Calculated properties

- 1T-hafnium disulfide [P-3m1], sheet, 5 ML: LDA calculated band-gap energy 0.77 eV [measured: bulk HfS2 (P-3m1): band gap 1.96 eV]
- PbGeCTe [R3m], sheet, 2 ML: rev-vdW-DF2 DOS within ~0.2 eV of E_F 0.245 states/eV per atom
- PbSnO2 [P4mm], sheet, 2 layers: HSE06@PBE calculated direct band gap 2.094 eV
- (11-20)-oriented ordered Cd0.5Zn0.5O surface [R3m], 5.0-Å-thick slab: PBEsol IP 5.72 eV
- GaAlTeO6 [P-421m], (100) surface, 9.1 Å film: r2SCAN IP 8.11 eV
- Si2CO6 [C2], neutral O vacancy (site 3 of 3), 36-atom supercell, referenced to the pure elements: PBE (remark: doubtful: it includes the strain energy of another functional's geometry) formation enthalpy 5.02 eV
- Y2Sc3InN6 [Cm], neutral In-on-Y antisite (site 1 of 2), 24-atom cell: PBEsol avg. 1NN radial relaxation around the defect (+ outward, − inward) 0.004 Å, greatest distance moved by any host atom 0.066 Å
- Sc4Zr3O12 (scandium zirconate) [R-3]: SevenNet-0+D3(BJ) (machine-learned potential) bulk modulus 171 GPa
- beta-gallium selenide [P6_3/mmc], Cl replacing Se, biaxial ε_∥ = +2.4% on (0001), doping level 1/16: PBE+D3(BJ) a-axis lattice constant 3.868 Å, c lattice constant 15.79 Å, average distance from the dopant site to its 3 nearest neighbors 2.614 Å, relative variation of the volume per atom -0.423 %
- cadmium magnesium zinc telluride (Cd2MgZnTe4) [I-4]: PBE heat of formation -0.56 eV/atom
- ZrPtS4 [P3m1], Bi substituting for Zr, 1 in 4: r2SCAN+rVV10 calculated widest DOS gap near the Fermi level E_F 0.886 eV, calculated occupied-unoccupied gap 0.000 eV
- GeSi3 [Pmc21], In substituting for Ge, 1 in 8: LDA (remark: doubtful: it includes the strain energy of another functional's geometry) substitution energy E_sub 1.20 eV
- zirconium titanium selenide (Zr2TiSe6) [C2/m], sheet, 2 ML: r2SCAN+D3(BJ) average nearest-neighbor distance 2.617 Å, vertical distance between the top and bottom atoms 9.356 Å, mean interlayer spacing ⟨d⟩ 6.144 Å
- HfTiSi4 [Amm2], (010) surface, 3.6 Å film: PBE DOS within ~0.2 eV of E_F 0.925 states/eV per atom
- GePbSi2C3Sn [Pm]: MACE-MPA-0 (machine-learned potential) bulk modulus 102 GPa
- MnBi2Te4 [R-3m], sheet, 1 layer: PBE+D3(BJ) cleavage energy 0.45 J m⁻²